| Crystal | System | Theory | Remark | Result |
|---|---|---|---|---|
| protonolysis reaction Sn(CH₃)₂(OH)₂(g) + H₂O(g) → Sn(CH₃)(OH)₃(g) + CH₄(g) | - | ωB97M-V//ωB97X-D3(BJ) | this method missed its lab check on activation energies | ΔH‡(298 K) relative to separated reactants on the singlet surface 123.8 kJ mol⁻¹ |
| protonolysis reaction Pt(CH₃)₂(CO)₂(g) + HI(g) → Pt(CH₃)I(CO)₂(g) + CH₄(g) | - | CCSD(T)//ωB97X-D3(BJ) | the same calculation in ωB97M-V missed its lab check on activation energies; its basis overbinds saddles with such heavy atoms, so the barrier is probably too low | ΔH‡(298 K) relative to separated reactants on the singlet surface 56.8 kJ mol⁻¹ |
| bimolecular oxidative-addition reaction between Ru(PF₃)₄(g) and HCl(g) producing RuHCl(PF₃)₄(g) | - | r²SCAN-D4//ωB97X-D3(BJ) | the same calculation in ωB97M-V missed its lab check on activation energies | ΔH‡(298 K) relative to separated reactants on the singlet surface -58.4 kJ mol⁻¹ |
| gas-phase reaction Cu(dmap)2 + OH → Cu(CH₃N(CH₃)CHCH(CH₃)O)(dmap) + H₂O | dmap: 1-dimethylamino-2-propoxide | PBE0-D3(BJ)//ωB97X-D3(BJ) | the same calculation in ωB97M-V missed its lab check on activation energies; spin-contaminated | ΔH‡(298 K) relative to separated reactants on the singlet surface -26.2 kJ mol⁻¹ |
| bimolecular oxidative-addition reaction between RuCl₂(CO)₂(g) and CH₃OH(g) producing RuH(CH₃O)Cl₂(CO)₂(g) | - | PBE0-D3(BJ)//ωB97X-D3(BJ) | the same calculation in ωB97M-V missed its lab check on activation energies | ΔH‡(298 K) relative to separated reactants on the singlet surface 128.1 kJ mol⁻¹ |
| the gas-phase protolysis SiH2ClCH3 + H2 → SiH3Cl + CH4 | - | r²SCAN-D4//ωB97X-D3(BJ) | the same calculation in ωB97M-V missed its lab check on activation energies | ΔH‡(298 K) relative to separated reactants on the singlet surface 258.1 kJ mol⁻¹ |
| protonolysis reaction SiH(CH₃)₃(g) + PH₃(g) → CH₃Si(CH₃)₂PH₂(g) + H₂(g) | - | PW6B95-D3(BJ)//ωB97X-D3(BJ) | the same calculation in ωB97M-V missed its lab check on activation energies | ΔH‡(298 K) relative to separated reactants on the singlet surface 242.8 kJ mol⁻¹ |
| gas-phase protolysis MoO2(acac)2 + H2O2 → MoO2(acac)(OOH) + Hacac | Hacac: acetylacetone (enol), acac: acetylacetonate | ωB97M-V//ωB97X-D3(BJ) | this method missed its lab check on activation energies; the saddle lies below the separated products | ΔH‡(298 K) relative to separated reactants on the singlet surface -0.1 kJ mol⁻¹ |
| the gas-phase protolysis SiCl(CH3)3 + CH3C(O)OH → Si(CH3)3(OC(CH3)(O)) + HCl | - | CCSD(T)//ωB97X-D3(BJ) | the same calculation in ωB97M-V missed its lab check on activation energies | ΔH‡(298 K) relative to separated reactants on the singlet surface 92.1 kJ mol⁻¹ |
| gas-phase protolysis SiH(N(CH3)2)3 + HI → SiI(N(CH3)2)3 + H2 | - | PBE0-D3(BJ)//ωB97X-D3(BJ) | the same calculation in ωB97M-V missed its lab check on activation energies; a far lower saddle may exist | ΔH‡(298 K) relative to separated reactants on the singlet surface 90.1 kJ mol⁻¹ |
| bimolecular oxidative-addition reaction between CoH(PF₃)₃(g) and CH₄(g) producing CoH₂(CH₃)(PF₃)₃(g) | - | ωB97M-V//ωB97X-D3(BJ) | this method missed its lab check on activation energies | ΔH‡(298 K) relative to separated reactants on the singlet surface 36.9 kJ mol⁻¹ |
| gas-phase protolysis SiH₂(N(CH₃)₂)(OCH₃) + CH₃OH → SiH(N(CH₃)₂)(OCH₃)₂ + H₂ | - | PBE0-D3(BJ)//ωB97X-D3(BJ) | the same calculation in ωB97M-V missed its lab check on activation energies | ΔH‡(298 K) relative to separated reactants on the singlet surface 93.0 kJ mol⁻¹ |
| protonolysis reaction HfCl₄(g) + HBr(g) → HfBrCl₃(g) + HCl(g) | - | ωB97M-V//ωB97X-D3(BJ) | this method missed its lab check on activation energies | ΔH‡(298 K) relative to separated reactants on the singlet surface 26.2 kJ mol⁻¹ |
| protonolysis reaction Ta(NH₂)Cl₄(g) + NH₃(g) → Ta(NH₂)₂Cl₃(g) + HCl(g) | - | PW6B95-D3(BJ)//ωB97X-D3(BJ) | the same calculation in ωB97M-V missed its lab check on activation energies | ΔH‡(298 K) relative to separated reactants on the singlet surface 48.1 kJ mol⁻¹ |
| gas-phase protolysis Si(CH3)(N(CH3)2)(NH2)2 + NH3 → Si(N(CH3)2)(NH2)3 + CH4 | - | ωB97M-V//ωB97X-D3(BJ) | this method missed its lab check on activation energies | ΔH‡(298 K) relative to separated reactants on the singlet surface 180.4 kJ mol⁻¹ |
| gas-phase abstraction reaction of SiCl(CH₃)₃ with CH₃ to give SiCl(CH₂)(CH₃)₂ and CH₄ | - | PW6B95-D3(BJ)//ωB97X-D3(BJ) | the same calculation in ωB97M-V missed its lab check on activation energies | 298 K activation enthalpy for the doublet channel measured from the separated-reactant asymptote 40.8 kJ mol⁻¹ |
| protonolysis reaction GeCl(OH)₃(g) + H₂O(g) → Ge(OH)₄(g) + HCl(g) | - | ωB97M-V//ωB97X-D3(BJ) | this method missed its lab check on activation energies | ΔH‡(298 K) relative to separated reactants on the singlet surface 39.4 kJ mol⁻¹ |
| the gas-phase protolysis Pt(MeCp)(CH3)2F + HF → Pt(MeCp)(CH3)F2 + CH4 | - | ωB97M-V//ωB97X-D3(BJ) | this method missed its lab check on activation energies; part of the path wasn't followed, so the barrier may be higher | ΔH‡(298 K) relative to separated reactants on the singlet surface 153.8 kJ mol⁻¹ |
| the gas-phase abstraction ScCp2Cl + SiCl3 → ScCp2 + SiCl4 | - | ωB97M-V//ωB97X-D3(BJ) | this method missed its lab check on activation energies; the saddle lies below the separated products | 298 K activation enthalpy for the doublet channel measured from the separated-reactant asymptote -53.2 kJ mol⁻¹ |
| protonolysis reaction In(CH₃)₂Cl(g) + HCl(g) → In(CH₃)Cl₂(g) + CH₄(g) | - | CCSD(T)//ωB97X-D3(BJ) | the same calculation in ωB97M-V missed its lab check on activation energies; its basis overbinds saddles with such heavy atoms, so the barrier is probably too low | ΔH‡(298 K) relative to separated reactants on the singlet surface 37.5 kJ mol⁻¹ |
| oxygen-transfer redox reaction CuI(g) + N₂O(g) → CuOI(g) + N₂(g) | - | ωB97M-V//ωB97X-D3(BJ) | this method missed its lab check on activation energies; spin-contaminated; a lower saddle may exist; a far lower saddle may exist | ΔH‡(298 K) relative to separated reactants on the singlet surface 111.8 kJ mol⁻¹ |
| insertion reaction Si(CH₃)₄ + SiCl₂ → CH₃Si(CH₃)₂SiCl₂CH₃ in the gas phase | - | CCSD(T)//ωB97X-D3(BJ) | the same calculation in ωB97M-V missed its lab check on activation energies | ΔH‡(298 K) relative to separated reactants on the singlet surface 110.2 kJ mol⁻¹ |
| protonolysis reaction Ga(C₂H₅)₂(CH₃O)(g) + CH₃OH(g) → Ga(C₂H₅)(CH₃O)₂(g) + C₂H₆(g) | - | PBE0-D3(BJ)//ωB97X-D3(BJ) | the same calculation in ωB97M-V missed its lab check on activation energies | ΔH‡(298 K) relative to separated reactants on the singlet surface 38.8 kJ mol⁻¹ |
| protonolysis reaction NbClF₄(g) + HCl(g) → NbCl₂F₃(g) + HF(g) | - | PW6B95-D3(BJ)//ωB97X-D3(BJ) | the same calculation in ωB97M-V missed its lab check on activation energies | ΔH‡(298 K) relative to separated reactants on the singlet surface 27.2 kJ mol⁻¹ |